Calculated properties

- monoclinic VTaTi2Ge2Si6 (space group C2, #5), -3% uniaxial strain along [010], other dimensions held: GGA-PBEsol avg. NN distance r_NN 2.518 angstrom, shortest bond length from Si to its first coordination sphere 2.487 angstrom, longest Si–X distance (X = first-shell neighbor) 3.230 angstrom
- trigonal Sn2SbAuTe5 (space group P3m1, #156), on the lattice of Ge2SbAuTe5: GGA-PBEsol avg. NN distance r_NN 2.912 angstrom, mean bond length between the Sn site and its 6 nearest neighbours 3.004 angstrom
- orthorhombic SnTiPb2O6 (space group Amm2, #38): GGA-PBEsol (remark: doubtful: the cell's symmetry or starting geometry may have kept it from a lower structure) avg. NN distance r_NN 2.045 angstrom, shortest bond length from O to its first coordination sphere 1.791 angstrom, longest O–X distance (X = first-shell neighbor) 2.264 angstrom
- rhombohedral AlGaO3 (space group R32, #155), on the lattice of InAlO3: DFT-LDA avg. NN distance r_NN 1.988 angstrom, mean bond length between the Ga site and its 6 nearest neighbours 2.081 angstrom
- MoS2, atomically thin sheet: GGA-PBEsol avg. NN distance r_NN 2.391 angstrom, thickness d from the bottommost to the topmost atom 3.119 angstrom, unit-cell edge length a 3.140 angstrom, mean bond length between the S site and its 3 nearest neighbours 2.391 angstrom
- orthorhombic Ag2Mg (space group Immm, #71), -2.25% uniaxial strain along [001], other dimensions held: DFT-LDA avg. NN distance r_NN 2.801 angstrom, shortest bond length from Mg to its first coordination sphere 2.801 angstrom, longest Mg–X distance (X = first-shell neighbor) 3.040 angstrom
- PbSnI6, sheet, +4.8% biaxial strain in its plane: GGA-PBEsol avg. NN distance r_NN 2.922 angstrom, thickness d from the bottommost to the topmost atom 3.356 angstrom, shortest bond length from Sn to its first coordination sphere 2.876 angstrom, longest Sn–X distance (X = first-shell neighbor) 2.881 angstrom
- tetragonal BiAgGe2P4 (space group I-4, #82), +2% biaxial strain in the (001) plane, other dimensions held: GGA-PBE avg. NN distance r_NN 2.474 angstrom, shortest bond length from P to its first coordination sphere 2.392 angstrom, longest P–X distance (X = first-shell neighbor) 2.844 angstrom
- monoclinic NiFe5 (space group C2/m, #12), +2.4% uniaxial strain along [010], other dimensions held: GGA-PBEsol avg. NN distance r_NN 2.449 angstrom, shortest bond length from Fe to its first coordination sphere 2.447 angstrom, longest Fe–X distance (X = first-shell neighbor) 2.464 angstrom
- orthorhombic HgZnSeTe (space group Pmm2, #25), +1% biaxial strain in the (100) plane, other dimensions held: GGA-PBE avg. NN distance r_NN 2.638 angstrom, shortest bond length from Se to its first coordination sphere 2.556 angstrom, longest Se–X distance (X = first-shell neighbor) 2.747 angstrom
- CdIn2HfO6 (space group P-6m2), on the lattice of MgIn2HfO6: GGA-PBE avg. NN distance r_NN 2.058 angstrom, mean bond length between the Cd site and its 5 nearest neighbours 2.136 angstrom
- hexagonal PtFeAs (space group P-62m, #189), -3.6% biaxial strain in the (0001) plane, other dimensions held: GGA-PBE avg. NN distance r_NN 2.459 angstrom, shortest bond length from Fe to its first coordination sphere 2.483 angstrom, longest Fe–X distance (X = first-shell neighbor) 2.852 angstrom
- rhombohedral Sb (space group R-3m, #166), +2.25% shear strain between [0001] and [1-100]: GGA-PBEsol avg. NN distance r_NN 2.922 angstrom, shortest bond length from Sb to its first coordination sphere 2.922 angstrom, longest Sb–X distance (X = first-shell neighbor) 3.362 angstrom
- tetragonal ZrAl2SrO6 (space group P4/mmm, #123), on the lattice of BaAl2ZrO6: GGA-PBE avg. NN distance r_NN 2.024 angstrom, mean bond length between the Sr site and its 12 nearest neighbours 2.795 angstrom
- orthorhombic WTaO5 (space group Amm2, #38), on the lattice of RuWO5: GGA-PBEsol avg. NN distance r_NN 1.897 angstrom, mean bond length between the Ta site and its 6 nearest neighbours 1.979 angstrom
- InScNP (space group P3m1), on the lattice of InScNAs: GGA-PBE avg. NN distance r_NN 2.317 angstrom, mean bond length between the P site and its 4 nearest neighbours 2.545 angstrom
- monoclinic AlGaScY2N5 (space group Cm, #8), +1.5% uniaxial strain along [100], other dimensions held: GGA-PBEsol avg. NN distance r_NN 2.111 angstrom, shortest bond length from Ga to its first coordination sphere 1.968 angstrom, longest Ga–X distance (X = first-shell neighbor) 2.222 angstrom
- GeSb2SeTe3, atomically thin sheet, +1% biaxial strain in its plane: GGA-PBEsol avg. NN distance r_NN 2.908 angstrom, thickness d from the bottommost to the topmost atom 10.75 angstrom, shortest bond length from Sb to its first coordination sphere 2.971 angstrom, longest Sb–X distance (X = first-shell neighbor) 3.145 angstrom
- monoclinic Pt2CoFe9 (space group P2/m, #10), +1.2% shear strain between [001] and [010]: GGA-PBEsol avg. NN distance r_NN 2.458 angstrom, shortest bond length from Fe to its first coordination sphere 2.409 angstrom, longest Fe–X distance (X = first-shell neighbor) 3.176 angstrom
- GaSbI (space group P-3m1), on the lattice of GaBiI: PBE+D3(BJ) avg. NN distance r_NN 2.957 angstrom, mean bond length between the Sb site and its 9 nearest neighbours 3.222 angstrom
- orthorhombic Zn5S3SeTe (space group Imm2, #44), -1.5% biaxial strain in the (001) plane, other dimensions held: r2SCAN meta-GGA avg. NN distance r_NN 2.376 angstrom, shortest bond length from S to its first coordination sphere 2.334 angstrom, longest S–X distance (X = first-shell neighbor) 2.339 angstrom
- tetragonal Ag2Na3 (space group P4/mmm, #123), +1.5% shear strain between [100] and [001]: GGA-PBEsol avg. NN distance r_NN 3.069 angstrom, shortest bond length from Ag to its first coordination sphere 2.966 angstrom, longest Ag–X distance (X = first-shell neighbor) 3.163 angstrom
- hexagonal V3Au2S6Te (space group P-62m, #189), on the lattice of Ag2V3S6Te: r2SCAN meta-GGA avg. NN distance r_NN 2.402 angstrom, mean bond length between the Au site and its 2 nearest neighbours 2.531 angstrom
- NbVO5 (space group Cm), +6.75% shear strain between [010] and [100]: r2SCAN meta-GGA avg. NN distance r_NN 1.764 angstrom, shortest bond length from Nb to its first coordination sphere 1.774 angstrom, longest Nb–X distance (X = first-shell neighbor) 1.962 angstrom
- Mg4I5Br3, atomically thin sheet, +3% biaxial strain in its plane: GGA-PBE avg. NN distance r_NN 2.843 angstrom, thickness d from the bottommost to the topmost atom 3.381 angstrom, shortest bond length from Mg to its first coordination sphere 2.748 angstrom, longest Mg–X distance (X = first-shell neighbor) 2.975 angstrom
- monoclinic Ti3ZrSi3Ge (space group Pm, #6), +1.5% biaxial strain in the (010) plane, other dimensions held: GGA-PBEsol avg. NN distance r_NN 2.545 angstrom, shortest bond length from Si to its first coordination sphere 2.420 angstrom, longest Si–X distance (X = first-shell neighbor) 2.897 angstrom
- tetragonal TaLaO4 (space group P-4m2, #115), on the lattice of LuTaO4: r2SCAN meta-GGA avg. NN distance r_NN 2.146 angstrom, mean bond length between the La site and its 4 nearest neighbours 2.335 angstrom
- orthorhombic TiZr2HfO8 (space group C222, #21), -3% uniaxial strain along [100], other dimensions held: r2SCAN meta-GGA avg. NN distance r_NN 1.987 angstrom, shortest bond length from Hf to its first coordination sphere 2.043 angstrom, longest Hf–X distance (X = first-shell neighbor) 2.070 angstrom
- Ti4AlGeC2 (space group P-6m2), +2.4% biaxial strain in the (0001) plane, other dimensions held: GGA-PBE avg. NN distance r_NN 2.323 angstrom, shortest bond length from Ge to its first coordination sphere 2.797 angstrom, longest Ge–X distance (X = first-shell neighbor) 3.152 angstrom
- trigonal K2As2SnS6 (space group P-3, #147), +1.5% uniaxial strain along [11-20], other dimensions held: GGA-PBEsol avg. NN distance r_NN 2.472 angstrom, shortest bond length from S to its first coordination sphere 2.278 angstrom, longest S–X distance (X = first-shell neighbor) 2.581 angstrom
- Ca2BiTaO6 (space group I4/m), on the lattice of Pb2BiTaO6: DFT-LDA avg. NN distance r_NN 2.126 angstrom, mean bond length between the Ca site and its 8 nearest neighbours 2.720 angstrom
- Ba2ScNbO6 (space group I4/mmm), on the lattice of Sr2ScNbO6: GGA-PBE avg. NN distance r_NN 2.163 angstrom, mean bond length between the Ba site and its 12 nearest neighbours 2.872 angstrom